Relaxed structures from a DFT study of N on O's site near the interface of amorphous HfO2 on amorphous InGaZn4O7

They can include metastable forms and reference structures, such as a clean host or a free molecule. Learned potentials proposed many of the starting structures, and made any amorphous part.

A periodic cell (Ga11Hf40In11NO156Zn44, charge +4, net moment 1 μB), relaxed in r2SCAN:
263
Lattice="11 0 0 0 11 0 0 0 26.5684" pbc="T T T"
O 4.788 0.71 0.541
O 4.916 3.404 0.45
O 10.833 6.975 0.625
In 1.502 2.675 0.745
O 3.057 6.733 0.691
O 9.723 9.491 1.022
Zn 0.01 10.924 1.018
O 6.311 9.106 1.08
O 1.906 9.956 1.14
Zn 7.297 7.304 1.241
O 1.568 4.628 1.394
O 6.223 5.709 1.496
Zn 5.963 2.054 1.562
In 7.968 10.446 1.664
Zn 2.741 8.391 1.828
Zn 3.369 0.206 1.856
O 10.855 1.702 1.893
Zn 4.389 5.982 1.996
O 7.79 1.476 2.158
Zn 10.167 7.934 2.243
O 2.617 1.917 2.384
Ga 9.266 2.434 2.703
O 8.918 4.21 2.657
Zn 6.951 4.511 2.808
O 8.375 7.423 2.862
O 4.195 7.754 2.92
Zn 5.53 9.033 2.986
O 5.636 3.139 3.088
Zn 1.43 5.219 3.186
Zn 0.947 1.899 3.631
O 3.453 5.394 3.624
O 0.121 6.587 3.629
O 7.032 10.07 3.62
O 4.079 10.543 3.641
In 3.681 3.225 3.766
O 10.321 9.246 3.945
In 9.034 5.811 4.157
Zn 5.752 0.409 4.417
O 9.943 1.906 4.417
O 1.643 3.579 4.354
O 2.219 8.419 4.456
Zn 8.287 8.862 4.636
Zn 10.203 0.01 4.725
O 7.166 4.897 4.726
Ga 3.565 6.961 4.735
Ga 0.443 8.012 4.788
O 1.383 0.4 4.998
Ga 2.833 10.117 4.987
O 4.791 2.005 5.157
Zn 6.24 3.344 5.379
O 5.099 7.43 5.632
O 8.296 7.264 5.704
O 10.065 5.009 5.841
Zn 1.034 4.705 5.887
Zn 9.528 3.121 6.041
Zn 6.536 6.16 6.14
O 8.921 10.39 6.06
O 2.421 6.114 6.208
O 6.064 10.862 6.326
Ga 1.211 1.392 6.604
O 7.754 2.426 6.65
O 0.135 7.92 6.579
Zn 5.396 9.009 6.721
O 3.434 9.735 6.706
O 5.332 4.506 6.836
Ga 7.726 0.529 6.908
Zn 4.66 1.198 6.881
O 0.443 3.023 6.868
In 9.464 6.584 7.342
Zn 10.255 9.579 7.362
O 2.816 1.221 7.47
Zn 3.711 5.259 7.512
O 0.099 0.34 7.643
Zn 1.889 7.544 7.651
O 7.628 5.519 7.944
O 6.367 8.328 8.296
In 6.59 3.638 8.357
Ga 2.689 10.485 8.402
O 5.25 2.014 8.539
O 7.734 0.278 8.715
Zn 0.632 3.87 8.689
O 10.734 5.589 8.707
O 9.434 8.399 8.714
O 1.479 9.12 8.749
O 3.456 6.891 8.82
O 2.595 4.16 8.867
Zn 3.303 2.368 9.224
Ga 0.259 0.922 9.409
Zn 4.648 8.344 9.378
O 4.225 10.246 9.515
Zn 5.788 0.529 9.619
In 6.751 6.427 9.596
In 7.734 9.336 9.75
O 2.047 0.74 9.842
O 10.733 2.594 9.839
O 5.328 4.892 9.988
In 10.971 8.943 10.283
O 10.126 10.864 10.343
Zn 8.289 1.384 10.379
O 7.377 3.141 10.372
In 3.281 5.487 10.448
Ga 10.32 5.898 10.455
O 6.07 7.993 10.794
O 8.462 6.11 10.851
O 0.601 7.106 10.995
O 4.046 2.118 11.05
O 6.955 10.973 11.076
Zn 5.576 3.361 11.327
O 8.953 8.847 11.461
In 3.363 10.994 11.474
Zn 8.442 4.259 11.617
O 10.447 4.548 11.732
Zn 10.823 2.616 11.808
O 1.622 9.784 11.887
O 2.285 4.583 12.103
O 3.734 6.87 12.076
Zn 2.104 7.939 12.094
O 9.105 1.619 12.239
Zn 9.36 10.628 12.184
Zn 2.752 2.653 12.461
Zn 8.293 7.371 12.504
Ga 5.185 7.959 12.475
O 4.709 9.733 12.523
Zn 6.356 10.78 12.912
O 0.997 1.795 13.141
O 5.157 4.015 13.143
Zn 0.597 5.473 13.06
O 6.513 7.044 13.397
O 3.736 0.943 13.452
Zn 1.038 10.809 13.537
O 8.2 4.119 13.557
Zn 3.519 5.146 13.598
O 6.544 1.606 13.747
O 1.375 7.204 13.718
Ga 8.265 2.277 13.793
O 9.535 6.675 13.849
O 10.204 10.008 13.822
Zn 6.488 5.088 13.97
Zn 10.71 8.152 14.269
O 7.136 9.596 14.275
O 2.99 3.22 14.431
Zn 4.048 10.323 14.62
Hf 4.838 2.249 14.672
O 10.986 4.334 14.674
O 4.468 8.337 14.759
O 2.069 9.981 15.012
O 9.27 1.496 15.116
Hf 1.159 2.782 15.068
Hf 9.283 5.29 15.323
Hf 8.737 10.349 15.325
O 3.118 5.877 15.393
Hf 2.528 7.811 15.36
Hf 6.49 7.874 15.467
O 7.261 5.922 15.611
O 4.79 0.713 16.035
O 5.189 3.81 16
O 0.602 7.916 16.101
O 8.451 8.358 16.071
O 8.244 3.779 16.23
O 0.77 1.287 16.289
O 7.578 0.418 16.603
O 10.255 10.023 16.573
O 1.959 3.506 16.849
O 5.298 6.462 17.015
O 5.883 9.037 17.029
Hf 1.276 10.329 16.989
Hf 8.815 2.044 17.149
Hf 3.511 4.796 17.08
O 9.8 6.024 17.145
O 2.845 8.725 17.206
Hf 6.63 4.658 17.338
Hf 10.04 8.05 17.372
Hf 5.856 0.01 17.659
O 10.273 3.484 18.064
Hf 4.45 7.887 18.167
Hf 0.977 2.244 18.324
O 7.267 2.742 18.26
O 2.03 0.56 18.362
O 10.078 0.968 18.364
O 4.925 4.204 18.502
O 3.006 6.2 18.471
O 0.297 9.306 18.64
O 7.696 5.789 18.785
O 8.747 8.56 18.923
O 4.68 9.826 18.962
O 7.419 0.091 19.088
O 5.136 1.42 19.231
Hf 9.623 5.065 19.166
O 2.277 3.68 19.326
O 0.317 6.715 19.434
Hf 9.32 10.53 19.587
O 5.553 7.302 19.845
Hf 4.179 3.152 20.052
Hf 7.152 1.891 20.207
Hf 1.844 5.521 20.169
Hf 7.635 7.465 20.18
O 0.474 1.928 20.433
O 8.581 3.567 20.35
Hf 1.049 8.624 20.361
Hf 4.33 10.88 20.566
O 10.895 4.565 20.776
O 2.394 10.131 20.767
O 8.893 1.037 20.898
O 2.672 7.407 20.88
O 3.245 1.586 21.031
O 8.948 6.275 21.024
O 10.895 10.234 21.085
O 5.896 3.289 21.165
O 8.422 9.397 21.314
O 3.54 4.768 21.367
O 6.119 0.484 21.5
Hf 9.886 2.7 21.534
Hf 1.444 0.748 21.627
Hf 4.699 7.267 21.714
O 4.825 9.31 21.818
O 6.768 7.795 22.091
O 0.041 7.873 22.094
O 1.387 5.662 22.423
Hf 10.215 5.789 22.513
Hf 6.777 9.87 22.484
O 7.989 2.539 22.837
O 5.763 5.803 22.838
O 1.759 2.623 22.949
Hf 9.98 9.772 22.925
Hf 6.495 3.938 23.008
O 10.875 0.899 23.07
O 10.4 3.81 23.221
Hf 2.821 4.268 23.219
O 3.493 0.505 23.303
Hf 1.599 7.502 23.419
O 1.629 9.597 23.408
O 3.623 7.469 23.457
O 8.32 10.797 23.53
O 4.59 3.388 23.674
O 8.27 5.297 23.732
O 8.952 8.07 23.736
Hf 7.144 7.053 24.076
N 3.271 0.482 24.435
O 6.276 8.971 24.379
Hf 0.459 2.276 24.53
O 10.909 6.484 24.492
O 5.794 0.784 24.584
Hf 7.849 1.412 24.636
O 2.672 5.564 24.841
Zn 9.348 4.164 24.926
O 10.66 9.646 24.967
O 6.721 3.261 25.083
O 9.508 2.242 25.308
Hf 4.635 2.308 25.438
O 2.6 2.642 25.408
O 5.641 6.389 25.422
Hf 1.746 9.946 25.406
Hf 3.898 7.286 25.458
O 1.723 7.899 25.451
Hf 9.861 7.951 25.669
O 0.316 4.005 25.758
O 3.847 9.337 25.754
Hf 5.781 10.196 25.939
O 0.918 0.799 25.988
O 8.065 7.217 26.024
O 7.593 0.118 26.263
Hf 1.212 5.792 26.346
Zn 6.126 4.76 26.356

A periodic cell (Ga11Hf40In11NO156Zn44, charge +3, net moment 2 μB), relaxed in r2SCAN:
263
Lattice="11 0 0 0 11 0 0 0 26.5684" pbc="T T T"
O 1.415 0.343 0.117
O 4.341 8.662 0.205
O 0.089 6.873 0.273
O 2.974 6.406 0.715
Zn 5.506 1.808 0.845
O 7.166 8.906 0.811
Zn 7.359 6.927 1.039
O 9.958 9.151 0.995
In 1.326 2.207 1.065
O 5.028 0.017 1.324
O 6.187 5.413 1.278
Zn 0.386 10.363 1.52
O 1.186 4.239 1.582
Zn 2.963 8.217 1.669
Zn 4.464 5.831 2.011
Zn 10.39 7.341 1.985
O 10.81 1.254 2.236
O 1.942 9.626 2.325
In 8.395 9.676 2.337
O 5.472 2.938 2.387
Zn 3.437 10.864 2.352
O 2.662 1.662 2.602
Zn 6.929 4.117 2.617
O 8.581 7.005 2.566
O 8.845 3.756 2.805
O 7.948 0.696 2.966
Ga 9.244 1.996 3.038
O 4.207 7.506 3.008
Zn 1.5 4.976 3.295
O 3.501 5.171 3.617
O 0.2 6.453 3.59
In 3.851 3.04 3.686
Zn 1.032 1.735 3.844
Zn 5.424 8.624 3.821
O 7.066 9.455 3.943
O 10.137 9.194 4.012
In 8.993 5.589 4.1
O 4.303 10.354 4.139
Zn 6.202 0.356 4.171
O 1.808 3.386 4.529
O 6.999 4.88 4.5
O 10.105 1.799 4.742
Ga 3.521 6.77 4.742
Ga 0.401 7.956 4.687
O 2.224 8.234 4.752
Zn 10.304 10.889 4.95
O 5.193 2.021 4.977
O 1.415 0.203 5.17
Zn 8.342 8.835 5.248
Ga 2.85 9.93 5.171
Zn 6.46 3.367 5.505
O 5.105 7.451 5.574
O 8.289 7.029 5.713
O 10.113 4.921 5.808
Zn 1.113 4.612 5.935
Zn 6.518 6.114 6.073
Zn 9.666 3.054 6.223
O 2.5 5.989 6.243
O 9.002 10.331 6.312
O 6.168 10.849 6.31
O 0.113 7.858 6.518
Zn 4.789 1.225 6.699
Ga 1.304 1.384 6.655
O 7.846 2.439 6.759
Zn 5.408 9.04 6.768
O 5.426 4.546 6.863
O 3.4 9.47 6.925
Ga 7.764 0.534 6.997
O 0.569 3.018 7.006
In 9.539 6.503 7.343
O 2.973 1.132 7.388
Zn 2.033 7.662 7.504
Zn 10.495 9.508 7.532
Zn 3.774 5.229 7.563
O 0.13 0.388 7.674
O 7.72 5.469 8.013
O 6.409 8.336 8.297
In 6.641 3.65 8.426
O 5.308 2.007 8.451
Ga 2.707 10.47 8.456
O 10.79 5.578 8.736
O 1.379 9.154 8.715
O 7.735 0.303 8.792
Zn 0.722 3.892 8.793
O 3.489 6.929 8.805
O 9.465 8.343 8.775
O 2.679 4.15 8.901
Zn 3.397 2.349 9.156
Ga 0.257 0.964 9.429
Zn 4.678 8.367 9.398
In 6.79 6.469 9.576
O 4.219 10.251 9.59
Zn 5.765 0.564 9.65
O 2.067 0.793 9.796
O 10.686 2.626 9.823
In 7.776 9.36 9.771
O 5.358 4.936 9.986
Zn 8.277 1.399 10.426
O 7.381 3.16 10.421
In 3.308 5.555 10.442
Ga 10.318 5.965 10.448
In 10.99 8.976 10.377
O 10.131 10.899 10.361
O 6.092 8.027 10.799
O 8.468 6.17 10.865
O 4.109 2.114 11.004
O 0.613 7.124 11.05
O 6.935 10.996 11.106
Zn 5.586 3.399 11.339
In 3.325 0.025 11.503
O 8.968 8.898 11.494
Zn 8.444 4.322 11.614
O 10.436 4.601 11.712
Zn 10.783 2.678 11.77
O 1.583 9.821 11.88
O 2.295 4.633 12.053
O 3.738 6.924 12.076
Zn 2.114 8 12.158
Zn 9.372 10.683 12.208
O 9.094 1.659 12.267
Zn 2.77 2.714 12.357
Zn 8.291 7.426 12.518
Ga 5.194 8.002 12.482
O 4.687 9.766 12.552
Zn 6.339 10.831 12.925
O 1.04 1.87 12.956
Zn 0.584 5.514 13.034
O 5.143 4.061 13.128
O 3.72 0.986 13.429
O 6.526 7.093 13.39
O 8.178 4.174 13.542
Zn 3.501 5.185 13.571
Zn 1.007 10.94 13.65
O 6.527 1.665 13.748
O 1.371 7.196 13.742
Ga 8.246 2.337 13.802
O 10.183 10.053 13.841
Zn 6.469 5.149 13.93
O 9.535 6.738 13.855
Zn 10.726 8.208 14.27
O 7.105 9.64 14.269
O 2.967 3.27 14.368
Hf 4.799 2.286 14.645
O 10.928 4.346 14.611
Zn 4.049 10.318 14.579
O 4.475 8.303 14.753
Hf 1.145 2.784 14.941
O 2.13 9.823 14.851
O 9.252 1.583 15.139
Hf 9.264 5.33 15.286
Hf 8.694 10.389 15.325
O 3.088 5.836 15.374
Hf 2.537 7.791 15.376
Hf 6.469 7.908 15.483
O 0.922 0.983 15.619
O 7.233 5.965 15.57
O 4.737 0.759 16.005
O 5.105 3.848 15.993
O 0.606 8.005 16.113
O 8.425 8.411 16.084
O 8.17 3.85 16.207
O 7.515 0.495 16.559
O 10.211 10.073 16.556
O 1.837 3.41 16.785
Hf 1.265 10.367 16.816
Hf 3.389 4.726 17.048
O 5.319 6.601 16.975
O 5.839 9.152 17.007
Hf 8.715 2.135 17.129
O 9.772 6.091 17.096
O 2.834 8.861 17.163
Hf 6.549 4.77 17.293
Hf 10.062 8.115 17.396
Hf 5.796 0.103 17.641
O 10.218 3.563 17.999
O 1.925 0.757 18.071
Hf 4.41 8.012 18.111
O 7.18 2.862 18.246
O 10.098 1.099 18.26
O 2.926 6.297 18.256
Hf 0.903 2.375 18.435
O 4.854 4.303 18.468
O 0.246 9.514 18.585
O 7.619 5.926 18.701
O 8.704 8.727 18.873
O 7.374 0.26 19.032
O 4.66 9.947 18.979
Hf 9.528 5.163 19.073
O 2.277 3.838 19.23
O 0.284 6.97 19.244
O 5.029 1.559 19.251
Hf 9.304 10.675 19.488
O 5.551 7.442 19.743
Hf 1.808 5.76 19.985
Hf 4.136 3.306 20.058
Hf 7.6 7.62 20.097
Hf 7.116 2.03 20.196
O 8.534 3.721 20.298
Hf 1 8.859 20.274
O 0.608 2.072 20.466
Hf 4.297 0.048 20.578
O 10.919 4.745 20.585
O 2.689 7.689 20.599
O 2.34 10.396 20.574
O 8.88 1.198 20.765
O 8.97 6.446 20.818
O 3.621 5.19 21.021
O 10.795 10.443 20.993
O 5.875 3.465 21.1
O 3.259 1.735 21.283
O 8.331 9.567 21.29
Hf 9.941 2.808 21.406
O 6.11 0.597 21.505
Hf 4.648 7.467 21.545
Hf 1.464 0.778 21.802
O 10.89 8.056 21.911
O 4.713 9.468 21.861
O 6.701 7.921 22.027
O 1.417 5.982 22.213
Hf 10.216 5.97 22.326
Hf 6.694 9.979 22.534
O 7.932 2.625 22.75
O 5.553 5.924 22.684
O 10.695 1.359 22.833
Hf 9.819 9.919 22.794
Hf 6.609 4.136 22.897
O 1.393 9.837 22.937
O 10.354 4.027 23.012
Hf 3.272 5.1 23.027
O 2.118 3.514 23.323
O 8.201 5.582 23.283
O 3.503 7.274 23.309
Hf 1.491 7.786 23.282
O 8.191 10.976 23.55
O 4.699 3.656 23.584
O 8.761 8.35 23.79
O 1.921 1.135 23.987
Hf 7.009 7.171 24.016
N 4.502 0.543 24.146
O 10.917 6.881 24.208
Hf 0.267 2.804 24.354
O 6.157 9.048 24.433
Hf 8.004 1.692 24.643
Hf 3.42 2.494 24.617
O 10.62 9.8 24.806
O 2.552 5.619 24.915
O 7.212 3.691 25.017
Hf 1.545 10.402 24.987
O 4.004 10.758 24.999
Zn 8.83 4.872 25.165
O 2.103 8.475 25.157
O 9.774 1.879 25.349
O 5.556 6.319 25.277
Hf 3.778 7.223 25.544
O 10.615 4.409 25.566
Hf 9.881 8.029 25.594
O 1.791 3.092 25.809
O 8.273 6.744 25.795
O 6.757 0.814 25.961
Zn 5.757 4.481 26.148
O 4.523 2.969 26.195
Hf 1.217 5.269 26.437
Hf 5.847 9.964 26.384

A periodic cell (Ga11Hf40In11NO156Zn44, charge +1), relaxed in r2SCAN:
263
Lattice="11 0 0 0 11 0 0 0 26.5684" pbc="T T T"
O 7.584 8.862 0.233
O 10.858 7.059 0.432
O 4.66 8.391 0.377
O 2.889 6.483 0.684
O 10.067 9.575 0.69
Zn 5.581 1.623 0.893
In 1.593 2.423 0.864
Zn 7.436 6.87 1.098
O 6.147 5.379 1.334
O 1.3 4.393 1.503
O 1.986 9.87 1.47
In 8.351 10.497 1.502
Zn 2.975 8.307 1.63
O 5.225 10.758 1.559
Zn 4.474 6.056 1.96
O 0.044 1.68 2.051
Zn 10.317 8.019 2.108
Zn 3.353 10.957 2.246
O 2.843 1.822 2.431
O 5.712 2.684 2.518
O 8.139 1.204 2.643
Zn 6.992 4.136 2.637
O 8.956 4.076 2.65
O 8.564 7.214 2.61
Ga 9.536 2.373 2.838
O 4.309 7.721 3.002
Zn 1.579 5.087 3.236
Zn 5.421 9.246 3.194
O 7.194 9.895 3.397
Zn 6.359 0.917 3.595
O 3.607 5.291 3.568
O 0.23 6.468 3.599
Zn 1.16 1.799 3.692
In 3.951 3.145 3.681
O 10.338 9.145 3.873
In 9.101 5.719 4.035
O 4.136 10.545 4.047
O 1.914 3.453 4.449
O 7.115 4.869 4.514
O 10.168 1.892 4.592
O 2.272 8.312 4.559
Zn 8.33 8.826 4.559
Ga 3.651 6.907 4.702
Ga 0.483 7.917 4.723
Zn 10.277 10.944 4.669
O 5.258 2.062 4.973
O 1.395 0.257 5.065
Ga 2.841 9.981 5.17
Zn 6.534 3.387 5.547
O 8.36 7.189 5.593
O 5.144 7.367 5.696
O 10.137 4.959 5.798
Zn 1.147 4.643 5.867
Zn 6.618 6.132 6.043
O 8.99 10.338 6.034
Zn 9.681 3.067 6.135
O 2.518 6.059 6.182
O 6.133 10.779 6.414
O 0.186 7.901 6.538
Zn 4.802 1.169 6.628
Ga 1.281 1.36 6.591
O 7.891 2.399 6.733
Zn 5.49 8.983 6.686
Ga 7.78 0.46 6.899
O 0.593 3.017 6.932
O 5.446 4.515 6.867
O 3.362 9.425 6.886
O 2.968 1.096 7.315
In 9.551 6.557 7.277
Zn 10.334 9.557 7.35
Zn 3.795 5.275 7.493
Zn 2.078 7.69 7.513
O 0.138 0.348 7.646
O 7.723 5.502 7.928
O 6.437 8.309 8.317
O 5.303 1.99 8.422
In 6.648 3.631 8.417
Ga 2.734 10.464 8.425
O 7.822 0.266 8.729
Zn 0.728 3.897 8.723
O 10.756 5.574 8.716
O 9.482 8.394 8.715
O 3.526 6.9 8.807
O 1.475 9.13 8.779
O 2.693 4.151 8.863
Zn 3.415 2.345 9.132
Ga 0.287 0.942 9.398
Zn 4.697 8.357 9.374
Zn 5.82 0.513 9.531
In 6.799 6.455 9.544
O 4.25 10.244 9.566
O 2.102 0.791 9.761
O 10.739 2.615 9.798
In 7.783 9.343 9.758
O 5.394 4.906 10.006
In 0.007 8.961 10.297
Zn 8.301 1.347 10.42
O 7.401 3.118 10.405
In 3.331 5.521 10.435
Ga 10.323 5.93 10.443
O 10.181 10.903 10.391
O 6.089 7.987 10.805
O 8.467 6.141 10.851
O 4.087 2.118 11.016
O 0.579 7.123 11.063
O 6.925 10.978 11.061
Zn 5.593 3.356 11.348
In 3.365 0.004 11.486
O 8.978 8.886 11.483
Zn 8.44 4.29 11.617
O 10.434 4.568 11.714
Zn 10.78 2.636 11.75
O 1.617 9.817 11.909
O 2.294 4.611 12.056
O 3.72 6.903 12.085
Zn 2.078 7.973 12.191
Zn 9.448 10.637 12.245
O 9.094 1.608 12.293
Zn 2.746 2.682 12.372
Zn 8.3 7.409 12.512
Ga 5.192 7.965 12.473
O 4.716 9.738 12.571
Zn 6.382 10.795 12.915
O 1.021 1.831 12.963
O 5.13 4.027 13.149
Zn 0.57 5.468 13.063
O 3.721 0.946 13.445
O 6.532 7.084 13.404
O 8.16 4.125 13.539
Zn 3.474 5.138 13.595
Zn 1.046 10.875 13.673
O 6.527 1.631 13.766
Ga 8.257 2.287 13.848
O 1.362 7.153 13.789
Zn 6.46 5.133 13.92
O 9.516 6.691 13.868
O 10.19 9.993 13.916
O 7.132 9.633 14.31
O 2.931 3.213 14.393
Zn 10.71 8.136 14.352
O 10.912 4.289 14.628
Zn 4.045 10.275 14.589
Hf 4.789 2.252 14.666
O 4.471 8.265 14.798
O 2.136 9.746 14.893
Hf 1.105 2.696 14.968
O 9.291 1.563 15.194
Hf 9.232 5.267 15.297
O 3.075 5.785 15.402
Hf 2.537 7.75 15.44
Hf 8.722 10.333 15.405
Hf 6.466 7.889 15.524
O 0.936 0.867 15.611
O 7.198 5.925 15.579
O 4.737 0.729 16.032
O 5.064 3.801 16.041
O 8.425 8.374 16.137
O 8.129 3.785 16.208
O 0.591 7.978 16.195
O 7.503 0.493 16.557
O 10.187 10.023 16.741
O 1.785 3.327 16.806
Hf 1.242 10.296 16.894
O 5.333 6.618 17.022
Hf 3.32 4.67 17.079
O 9.688 6.034 17.086
O 5.836 9.138 17.057
Hf 8.693 2.104 17.209
O 2.841 8.846 17.21
Hf 6.533 4.763 17.319
Hf 10.061 8.014 17.529
Hf 5.811 0.094 17.668
O 1.851 0.728 18.104
O 10.189 3.541 18.063
O 2.865 6.277 18.25
Hf 4.402 7.993 18.179
O 7.204 2.912 18.321
O 10.086 1.076 18.356
Hf 0.857 2.354 18.529
O 4.827 4.352 18.485
O 7.597 5.893 18.766
O 0.272 9.344 18.807
O 8.655 8.687 18.947
O 7.448 0.293 19.023
O 4.681 9.946 19.039
O 5.107 1.564 19.241
O 2.231 3.902 19.199
Hf 9.497 5.127 19.167
O 0.074 6.682 19.177
Hf 9.321 10.614 19.584
O 5.467 7.384 19.835
Hf 1.701 5.743 19.996
Hf 4.121 3.376 20.086
Hf 7.536 7.598 20.199
Hf 7.116 2 20.263
O 8.521 3.646 20.418
O 0.493 2.097 20.544
O 2.653 7.568 20.545
O 2.328 10.48 20.538
Hf 4.277 0.131 20.557
Hf 1.091 8.925 20.597
O 10.838 4.68 20.765
O 8.859 1.124 20.904
O 3.145 1.845 20.893
O 8.877 6.413 20.943
O 10.793 10.459 21.147
O 5.809 3.391 21.189
O 3.41 5.047 21.301
O 8.293 9.513 21.365
O 6.115 0.485 21.47
Hf 9.862 2.762 21.584
Hf 4.513 7.241 21.646
Hf 1.49 0.879 21.846
O 4.58 9.477 21.946
O 6.549 7.913 22.082
O 10.77 8.041 22.131
O 1.246 5.995 22.384
Hf 10.091 5.891 22.479
Hf 6.658 9.943 22.631
O 5.549 5.837 22.688
O 1.716 9.528 22.744
O 7.777 2.543 22.843
Hf 9.807 9.921 22.899
O 10.789 1.128 23.072
O 1.772 2.902 23.106
Hf 6.37 3.998 23.056
O 3.077 0.678 23.158
O 10.251 3.917 23.242
Hf 2.654 4.662 23.222
O 8.04 5.423 23.362
O 3.437 7.538 23.371
O 4.375 3.55 23.706
Hf 1.211 7.778 23.726
Hf 3.567 9.818 23.738
O 8.153 10.902 23.659
O 8.418 8.388 23.926
Hf 6.882 6.996 24.035
O 5.498 0.45 24.242
O 10.567 6.671 24.406
O 5.61 8.803 24.421
Hf 0.165 2.617 24.624
O 10.806 9.306 24.637
Hf 7.75 1.567 24.755
Hf 3.42 2.005 24.778
O 2.176 6 24.814
O 7.023 3.534 25.123
Zn 8.748 4.713 25.232
O 5.407 6.065 25.249
O 2.42 8.825 25.224
N 4.413 0.121 25.28
O 9.521 1.78 25.396
O 1.972 3.521 25.501
Hf 3.805 7.212 25.554
O 1.511 1.092 25.723
Hf 9.488 8.109 25.747
O 8.102 6.505 25.815
O 10.494 4.208 25.851
O 4.498 2.743 26.348
Zn 5.606 4.355 26.268
Hf 5.807 9.883 26.307
Hf 0.952 5.475 26.445
Zn 0.965 10.199 26.401
O 7.118 0.612 26.502
